Computed values

Calculations on an isolated Cu adatom on Ru(0001) whose top layer contains Ga at a fraction of 1/4 with transition-state theory on RPBE with PBEsol's prefactor (remark: not checked against measurements; the added element's arrangement is assumed) yield a per-path rate constant for hopping in the lowest-barrier direction at 25 °C of 1.2e+07 s⁻¹, a per-path rate constant for hopping in the lowest-barrier direction at 100 °C of 1.3e+08 s⁻¹, a per-path rate constant for hopping in the lowest-barrier direction at 250 °C of 2e+09 s⁻¹ and a per-path rate constant for hopping in the lowest-barrier direction at 400 °C of 9.1e+09 s⁻¹.

Calculations on CaZrO3 perovskite (pseudomorphic (001) layer, equibiaxial strain +1%, crystal symmetry P21/m) with PBEsol (remark: not checked against measurements) yield a calculated energy band gap of 4.01 eV.

Calculations on the gas-phase reaction cyclo[C(CH2CH3)(SiI3)CHCHCHCH] → cyclo[C(CHCH3)CHCHCHCH] + SiHI3 with transition-state theory on r2SCAN-D4//PBE0-D3(BJ) with Lindemann falloff (remark: the same calculation in ωB97M-V missed its lab check on main-group rates) yield a log10 of the rate constant in s⁻¹ at 300 °C in 100 Pa of N2 of -10.9.

With r2SCAN-D4/SMD//B3LYP-D4, we obtain for the aqueous Si(OH)F2-OSi(OH)3 + HF reaction (Si–O cleavage, SiO2 cluster model) (3 additional explicit H₂O, etchant at 1 mol L⁻¹, associative reaction path) (remark: this method missed its lab check) a ΔG of the reactant complex vs. separated reactants (25 °C) of -1.9 kJ/mol, a relative Gibbs energy of TS1 (Si-F formation, 25 °C, separated reactants taken as zero) of 24.2 kJ/mol, a relative Gibbs energy of intermediate 1 (adduct, 25 °C, separated reactants = 0) of -0.2 kJ/mol, a ΔG of TS2 vs. separated reactants (H transfer, 25 °C) of 18.5 kJ/mol, a free energy of intermediate 2 (an adduct) with respect to the isolated reactants at 25 °C of 19.2 kJ/mol and a relative free energy of the product complex (PC) at 25 °C, with the sum of the isolated reactants set to zero of 9.6 kJ/mol.

Calculations on hexanethiol adsorbed on clean TiN(100) surface (simulation cell cross-section 1.16 nm²) with transition-state theory on r2SCAN+rVV10 (remark: not checked against measurements; crowded by its periodic images) yield an Arrhenius parameter E_a of molecular desorption at 250 °C of 1.22 eV, a log10 of the pre-exponential factor for molecular desorption in s⁻¹ at 250 °C of 18.5, a log10 of the rate constant for non-dissociative desorption in s⁻¹ at 150 °C of 3.9, a log10 of the rate constant for non-dissociative desorption in s⁻¹ at 250 °C of 6.7, a log10 of the rate constant for non-dissociative desorption in s⁻¹ at 350 °C of 8.6 and a log10 of the rate constant for non-dissociative desorption in s⁻¹ at 450 °C of 9.9.

Calculations on Hf(NMe2)4 adsorbed on bare monoclinic HfO2(001) (molecular adsorption, coverage 0.95 nm⁻²) with RPA+rSE@PBEsol//r2SCAN+rVV10 (remark: not checked against measurements; partly dissociated, with a bond stretched by over 18%; the clean slab may have lower forms) yield a binding energy to the surface (negative if bound) of -5.36 eV.

Calculations on the etch step (*N)2(*NH)SiF + FNO(g) → (*N)2SiF2 + *NH(NO) (FNO breaking the Si-N back bond (to *NH)) on β-Si3N4(0001) with 6.0 NH2 and 6.0 NH per nm² (1.50 nm² cell) with r2SCAN+rVV10 (remark: this method missed its lab check on barriers; a lower path may exist) yield a barrier height measured from the adsorbed state of 1.41 eV, an energy of the transition state relative to the isolated reactants of 1.04 eV, an E_a,rev of 0.36 eV and a max_(i<j) (E_j − E_i) along the reaction path of 1.41 eV.

Calculations on interstitial Ga in InGaZnO4 (P2/m) (Ga and Zn ordered in rows, charge +3, atom: Ga with 5 O at 1.86 to 2.05 Å and 1 Zn at 2.61 Å, part of the defect) with r2SCAN ΔSCF (remark: such values missed their lab check, which had only other elements; metastable, as the same atoms form a lower defect) yield an E_B(Ga 2p) − E_B(Ga 2p, perfect crystal) of 1.35 eV, an initial-state Ga 2p binding-energy shift with respect to the pristine crystal of 1.38 eV and a final-state relaxation contribution to the Ga 2p BE shift from the perfect-lattice value of -0.03 eV.

With dielectric-dependent range-separated hybrid r2SCAN, we obtain for Zn on Sn's site in free-standing monolayer SnS (puckered) (remark: the defect holds the carrier little better than the perfect sheet does; such values missed their lab check) a (2-/0) thermodynamic transition level above the valence band edge of 2.63 eV, a (2-/0) thermodynamic transition level below the conduction band edge of 0.45 eV and a position of the 0/-2 defect transition level relative to E_vac of -3.04 eV.

With PBE0-D3(BJ), we obtain for the gas-phase reaction Y(NEtMe)3 + NH3 → Y(NH2)(NEtMe)2 + HNEtMe (remark: not checked against measurements; the saddle lies below the separated products; the reactants first form a complex; the barrier from the reactants' complex may be much higher) a one-step barrier height in enthalpy at 298 K with respect to the free reactants of -66.5 kJ/mol and an entropy of activation at 298 K and 1 bar (elementary step, from separated reactants) of -146 J/(mol K).

With r2SCAN-D4//ωB97X-D3(BJ), we obtain for the gas-phase dissociative ionization e⁻ + CuCl(CNMe) → Cu(CNMe) + Cl⁺ + 2 e⁻ (CNMe: methyl isocyanide) (remark: not checked against measurements) a 0 K thermochemical threshold energy of 18.33 eV.

Calculations on Hf(NO3)4 adsorbed on a full inhibitor layer of acetic acid (bound by AcOH + OH* → C2H3O2* + H2O; 3.4 per nm²) on amorphous SiO2 with 4.1 OH/nm² (simulation cell cross-section 1.45 nm²) with optB88-vdW//r2SCAN+rVV10 (remark: not checked against measurements; one patch of a glass that a learned potential made; the slab has a lower form) yield an adsorption energy for molecular (undissociated) adsorption, negative if favorable of -1.59 eV.

With ωB97M-V without VV10//ωB97X-D3(BJ), we obtain for gaseous CrBr (name: chromium monobromide) a total dipole moment of 5.84 D.

Calculations on Li interstitial within a freestanding 2H-MoSe2 monolayer with dielectric-dependent range-separated hybrid r2SCAN (remark: the same atoms are lower as another defect; such values missed their lab check) yield a (-/0) thermodynamic transition level above the valence band edge of 1.81 eV, a (-/0) thermodynamic transition level below the conduction band edge of 0.62 eV and a position of the 0/-1 defect transition level relative to E_vac of -4.17 eV.

Calculations on the Cu_i defect in titanium silicocarbide (P63/mmc, No. 194) with PBEsol on r2SCAN geometries (remark: not checked against measurements) yield a heat of solution of Cu from bulk copper of 0.73 eV.

Calculations on lanthanum-doped wurtzite GaN (8.33% of cation sites) (zero stress, one Ga44La4N48 special quasirandom structure (SQS), single-domain) with r²SCAN (remark: the same calculation in r2SCAN+rVV10 missed its lab check) yield a piezoelectric modulus d33 of 3.7 pm/V, a piezoelectric modulus d31 of -1.9 pm/V, a piezoelectric modulus d15 of -4.3 pm/V and an effective piezoelectric coefficient d33,f of a clamped film along c of 2.57 pm/V.

With RPBE-D3//r2SCAN+rVV10, we obtain for pyridine adsorbed on hydroxylated monoclinic ZrO2(-111), with 4.5 bridging OH per nm² (coverage 0.75 per nm², intact) (remark: not checked against measurements) a binding energy to the surface (negative if bound) of -1.03 eV.

Calculations on the Rh_Ge defect in zinc-blende GeSi (F-43m, No. 216) with DD-RSH-CAM yield a Rh–Si nearest-neighbour bond length for charge +1 of 2.32 Å, a displacement of Rh from the lattice site in charge state +1 of 0.08 Å, a Rh–Si nearest-neighbour bond length for charge 0 of 2.29 Å, a displacement of Rh from the lattice site in charge state 0 of 0.10 Å, a Rh–Si nearest-neighbour bond length for charge -1 of 2.25 Å and a displacement of Rh from the lattice site in charge state -1 of 0.30 Å.

Calculations on the second transition state in the aqueous cleavage of the Si-O bond of SiF3-OB(OH)3⁻ (a cluster model of borosilicate glass) by acid hydrolysis with H3O⁺ (3 further explicit waters, etchant at 1 mol/L, associative path; at this point: H transfer) with ωB97M-V/SMD//B3LYP-D4 yield a Si–O(leaving group) Wiberg bond index of 0.72, an intrinsic atomic orbital partial charge on the central silicon atom of 2.01 e and a partial charge on the leaving oxygen from intrinsic atomic orbital analysis of -0.91 e.

With harmonic transition-state theory on optB88-vdW//rev-vdW-DF2, we obtain for the loss of one H atom from adsorbed CH2NH2 to the Co(0001) surface, leaving CHNH2* and H* (remark: the same calculation in rev-vdW-DF2 missed its lab check on barriers) a 200 °C forward rate constant, log10(k/s⁻¹) of 7.7, a 300 °C forward rate constant, log10(k/s⁻¹) of 8.5, a 400 °C forward rate constant, log10(k/s⁻¹) of 9.2 and a log10 of the reverse rate constant in s⁻¹ at 300 °C, per site at unit coverages of 8.1.

Calculations on an isolated neutral Sr–La atom pair (lowest of the calculated electronic states) with scalar-relativistic r2SCAN yield an energy spacing of the two most stable electronic configurations identified at an interatomic distance of 1.2 Å of 0.03 eV, an energy spacing of the two most stable electronic configurations identified at an interatomic distance of 1.3 Å of 0.26 eV, an energy spacing of the two most stable electronic configurations identified at an interatomic distance of 1.4 Å of 0.49 eV, an energy spacing of the two most stable electronic configurations identified at an interatomic distance of 1.5 Å of 0.21 eV, an energy spacing of the two most stable electronic configurations identified at an interatomic distance of 1.6 Å of 0.03 eV and an energy spacing of the two most stable electronic configurations identified at an interatomic distance of 1.8 Å of 0.40 eV.

With PBEsol, we obtain for perovskite SrHfO3 ((110) film at -2% biaxial strain, space group Pnma) (remark: not checked against measurements) a lowest optical phonon frequency at q = 0 (20-atom cell, no non-analytic correction) of 85 cm⁻¹ and a highest optic-mode wavenumber at the Brillouin-zone centre (cell of 20 atoms, LO–TO splitting omitted) of 829 cm⁻¹.

Calculations on the In_Ti defect in titanium trialuminide (I4/mmm, No. 139) (chemical-potential range limited by precipitation of the pure elements or by vacancies forming spontaneously, without other compounds as competing phases) with RPBE on r2SCAN geometries (remark: not checked against measurements) yield a defect formation energy of dissolved In, Ti-rich chemical potentials, bulk In reference of 3.01 eV and a defect formation energy of dissolved In, Al-rich chemical potentials, bulk In reference of 1.46 eV.

Calculations on gaseous MgBr(OH)⁺ (doublet, cation of: bromo(hydroxo)magnesium) with ωB97X-D3(BJ) yield a zero-point energy of 0.361 eV.

With HSE06, we obtain for a Si dangling-bond site (backing atoms Si, Si, O) with incorporated chlorine in the vicinity of the interface of Al2O3 with (001)-oriented Si (0.6 Å deep in Si, interface 2, bottom Si(001)/Al2O3 interface) (remark: one site in one model; the site was built around H, so may be tight; a lower structure may be missing; not checked against measurements) a binding energy E_b referenced to an isolated Cl atom, positive for a bound state, with the defect charge unchanged at 0 of 4.12 eV, a Cl binding energy with respect to the isolated atom, Fermi energy at the valence-band edge of Si (positive if binding is favourable) of 3.82 eV, a Cl detachment energy to a free atom (electron chemical potential at Si midgap, positive if bound) of 4.07 eV and a chlorine binding energy referenced to the free atom for a Fermi level at the silicon conduction band edge (positive when bound) of 3.50 eV.

Calculations on the gas-phase dissociation Ir(allyl)⁻ → Ir⁻ + allyl with ωB97M-V//ωB97X-D3(BJ) (remark: not checked against measurements; includes a large, rough spin-orbit shift) yield an E_diss at 0 K of 2.17 eV.

Calculations on Co diffusion by exchange with a vacancy in iridium (Fm-3m, No. 225) (substituting for Ir, as a complex with a vacant Ir site) with r²SCAN (remark: not checked against measurements) yield a migration energy for three-dimensional diffusion of 2.35 eV, an E_saddle,max (solute hops) − E_min (solute–vacancy pair) of 1.25 eV and a solute–vacancy binding energy (positive = attractive) of -0.04 eV.

With LAK on r2SCAN geometries, we obtain for a Zn atom (bonded to 5 O; to 4 O without the defect; 2.76 Å from the defect) at interstitial H (charge -1; as a hydroxyl; nearest metals Zn at 2.4 Å, Zn at 2.5 Å, Ga at 2.5 Å, Zn at 2.8 Å and In at 3.1 Å) in amorphous In-Ga-Zn-O (In:Ga:Zn = 1:3:2) (remark: such values missed their lab check; a learned potential made the glass; metals trap two of the electrons, and in HSE06 such forms are almost never as stable as charge +1; includes a lasting rearrangement of the glass; the sign means little, as η is near 1) a ⁶⁷Zn quadrupolar coupling constant C_Q of 20.5 MHz.

Calculations on the Σ3 (111)[1-10] symmetric tilt grain boundary in diamond-cubic Si with PBEsol (remark: from thin grains and few k-points, so it can be tenths of an eV off) yield an E_HO − E_VBM(bulk) of 0.05 eV and a lowest empty level referenced to the bulk CBM of 0.20 eV.

With r2SCAN+rVV10//rev-vdW-DF2, we obtain for AlHF* → AlF* + H* on Al/Ir-terminated IrAl(110) (remark: the same calculation in rev-vdW-DF2 missed its lab check; a bond is so stretched that an adsorbate may be little more than its pieces) an E_TS − E_IS, with the adsorbed reactant as initial state of 0.15 eV.

With rev-vdW-DF2, we obtain for the in-layer Co interstitial defect in free-standing ML 1T-PtSe2 (remark: such values missed their lab check) a (-/0) thermodynamic transition level above the valence band edge of 1.15 eV, a (-/0) thermodynamic transition level below the conduction band edge of 0.15 eV and a position of the 0/-1 defect transition level relative to E_vac of -4.71 eV.

With ωB97X-D3(BJ), we obtain for the gas-phase reaction Si(CH3)2(N(CH3)2)2 + SiH3OH → Si(CH3)2(OSiH3)(N(CH3)2) + HN(CH3)2 (second reactant: a molecular model of a lone silanol, in its smallest model; surface modeled: silica) a length of the reacting Si–N bond in the first reactant of 1.73 Å, a Mayer bond order of the first reactant's reacting silicon–nitrogen bond of 1.09, a Hirshfeld charge of Si in the first reactant of 0.43 e, a length of the reacting H–O bond in the second reactant of 0.96 Å and a Mayer bond order in reactant 2 of the H–O bond involved in the reaction of 0.94.